Simulation summary

According to HSE06 on r²SCAN+rVV10 geometries, Pb:HfO2 in the antipolar Pbca phase, 9.38 cation% Pb, with compensating V_O on 4.69% of O sites (fully relaxed, single Hf29Pb3O61 SQS) (remark: not checked against measurements) has an energy relative to the polar orthorhombic Pca2_1 phase of -5.9 meV per formula unit.
According to HSE06 on r²SCAN+rVV10 geometries, monoclinic HfO2, space group P21/c, with Sn substituted on 18.8% of the cation sublattice (fully relaxed, single Hf26Sn6O64 SQS) (remark: not checked against measurements) has an energy relative to the polar orthorhombic Pca2_1 phase of -59.0 meV per formula unit.
According to HSE06 on r²SCAN+rVV10 geometries, tetragonal (P42/nmc) Hf0.5Zr0.5O2 with Sc on 6.25% of the cation sites and compensating vacancies on 1.56% of the O sites (stress-free, one quasi-random Hf15Zr15Sc2O63 cell) (remark: the same calculation in r2SCAN+rVV10 missed its lab check) has an energy relative to the polar orthorhombic Pca2_1 phase of 36.8 meV per formula unit.
According to PBEsol, Pbca Hf0.5Zr0.5O2 doped with Mo on 12.5% of cation sites, charge-compensated by vacancies on 6.25% of cation sites (fully relaxed, single Zr14Hf12Mo4O64 SQS) (remark: not checked against measurements) has an energy relative to the polar orthorhombic Pca2_1 phase of 2.3 meV per formula unit.
At the r²SCAN+rVV10 level, Dy:HfO2 in the antipolar Pbca phase, 12.5 cation% Dy, with compensating V_O on 3.12% of O sites (fully relaxed, single Hf28Dy4O62 SQS) (remark: not checked against measurements) shows an energy relative to the polar orthorhombic Pca2_1 phase of -4.6 meV per formula unit.
At the PBEsol level, tetragonal (P42/nmc) ZrO2 with Bi on 18.8% of the cation sites and compensating vacancies on 4.69% of the O sites (stress-free, one quasi-random Zr26Bi6O61 cell) (remark: the same calculation in r2SCAN+rVV10 missed its lab check; a more distorted form of the stress-free polar phase is lower) shows an energy relative to the polar orthorhombic Pca2_1 phase of -30.8 meV per formula unit.
According to LDA, monoclinic ZrO2 of space group P21/c doped with Al at a 6.25% cation-site fraction and F at a 3.12% anion-site fraction (fully relaxed, single Zr30Al2O62F2 SQS) (remark: not checked against measurements) has an energy relative to the polar orthorhombic Pca2_1 phase of -37.4 meV per formula unit.
At the r²SCAN+rVV10 level, t-HfO2:Sb (P42/nmc) with 18.8% Sb on the cation sublattice and 4.69% charge-compensating V_O on the O sublattice (fully relaxed, single Hf26Sb6O61 SQS) (remark: this method missed its lab check; the tetragonal cell is distorted, and is tetragonal only on average) shows an energy relative to the polar orthorhombic Pca2_1 phase of -15.1 meV per formula unit.
At the r²SCAN+rVV10 level, antipolar orthorhombic (Pbca) ZrO2 co-doped with 12.5 cat.% In and 12.5 cat.% Ta (fully relaxed, single Zr24In4Ta4O64 SQS) (remark: not checked against measurements) shows an energy relative to the polar orthorhombic Pca2_1 phase of -13.3 meV per formula unit.
At the LDA level, Ca:HfO2 in the antipolar Pbca phase, 3.12 cation% Ca, with compensating V_O on 1.56% of O sites (fully relaxed, single Hf31CaO63 SQS) (remark: not checked against measurements) shows an energy relative to the polar orthorhombic Pca2_1 phase of -16.2 meV per formula unit.
According to PBEsol, B:ZrO2 in the antipolar Pbca phase, 12.5 cation% B, with compensating V_O on 3.12% of O sites (fully relaxed, single Zr28B4O62 SQS) (remark: not checked against measurements; the polar phase is strongly distorted) has an energy relative to the polar orthorhombic Pca2_1 phase of 1.8 meV per formula unit.
According to r²SCAN+rVV10, the tetragonal P42/nmc phase of ZrO2 with Y (12.5% of cation sites) and Si (6.25% of cation sites), charge-balanced by vacancies on 3.12% of the O sublattice (fully relaxed, single Zr26Y4Si2O62 SQS) (remark: this method missed its lab check) has an energy relative to the polar orthorhombic Pca2_1 phase of -76.8 meV per formula unit.
According to LDA, monoclinic (P21/c) ZrO2 with Al on 12.5% of the cation sites and Nb on 12.5% of the cation sites (stress-free, one quasi-random Zr24Al4Nb4O64 cell) (remark: not checked against measurements) has an energy relative to the polar orthorhombic Pca2_1 phase of -50.6 meV per formula unit.
According to PBEsol, t-HfO2:Sc (P42/nmc) with 6.25% Sc on the cation sublattice and 1.56% charge-compensating V_O on the O sublattice (fully relaxed, single Hf30Sc2O63 SQS) (remark: the same calculation in r2SCAN+rVV10 missed its lab check) has an energy relative to the polar orthorhombic Pca2_1 phase of 53.5 meV per formula unit.
According to LDA, tetragonal (P42/nmc) ZrO2 doped with 3.12 at.% C (cation basis) (fully relaxed, single Zr31CO64 SQS) (remark: the same calculation in r2SCAN+rVV10 missed its lab check) has an energy relative to the polar orthorhombic Pca2_1 phase of 8.5 meV per formula unit.
At the r2SCAN level, gallium and tantalum co-doped tetragonal-phase Hf0.5Zr0.5O2 (P42/nmc), at 12.5% and 12.5% of cation sites, respectively (fully relaxed, single Hf12Zr12Ga4Ta4O64 SQS) (remark: the same calculation in r2SCAN+rVV10 missed its lab check; the tetragonal cell has distorted in this method) shows an energy relative to the polar orthorhombic Pca2_1 phase of -14.0 meV per formula unit.